DFT results

According to HSE06-D3//r2SCAN+rVV10, SnMe(NMe2)3 adsorbed on α-cristobalite SiO2(101) with 4.9 single silanols per nm² (intact molecule, surface coverage 0.61 nm^-2) (remark: the same calculation in r2SCAN+rVV10 missed its lab check) has an adsorption energy (negative if bound) of -1.42 eV. According to RPBE-D3//r2SCAN+rVV10, Ti(OiPr)4 adsorbed on hydroxylated α-Al2O3(0001), with 15.3 bridging OH per nm² (intact molecule, surface coverage 0.73 nm^-2) (remark: not checked against measurements) has an adsorption energy (negative if bound) of -1.65 eV. At the r2SCAN+rVV10 level, H2O2 on Si(100)-(2×1) with each dimer atom capped by a single H (intact molecule, surface coverage 0.85 nm^-2) (remark: not checked against measurements; at best metastable, as a reacted form is lower in r2SCAN+rVV10) shows an adsorption energy (negative if bound) of -0.31 eV. According to HSE06-D3//r2SCAN+rVV10, SiMe3(NMe2) adsorbed on bare monoclinic HfO2(001) (coverage 0.95 per nm², intact) (remark: not checked against measurements; the surface is metastable, as it has a lower form; a bond of the surface opens) has an adsorption energy (negative if bound) of -1.63 eV. At the RPBE//rev-vdW-DF2 level, SiHI3 on the Si/Ti-terminated C54 TiSi2(131) surface (a < b < c setting) (remark: the same calculation in rev-vdW-DF2 missed its lab check; an adsorbate has partly split; some starts fell apart, so it may be short-lived) shows an adsorption energy E_ads (negative = bound) of -0.92 eV and a ΔE_form with HI, SiH4 and H2 gases as the energy reference of -2.72 eV. According to RPBE, NH on the bare ruthenium (0001) surface (intact molecule, surface coverage 0.99 nm^-2) (remark: the same calculation in r2SCAN+rVV10 missed its lab check) has an adsorption energy (negative if bound) of -4.71 eV. At the r2SCAN+rVV10//rev-vdW-DF2 level, HN(CH3)2 adsorbed on Si-terminated NbSi2(10-12) (remark: the same calculation in rev-vdW-DF2 missed its lab check) shows an adsorption energy E_ads (negative = bound) of -1.27 eV and a ΔE_form with CH4, NH3 and H2 gases as the energy reference of 0.85 eV. At the r2SCAN+rVV10//rev-vdW-DF2 level, HF on Mo(110) (remark: the same calculation in rev-vdW-DF2 missed its lab check) shows an adsorption energy E_ads (negative = bound) of -0.41 eV.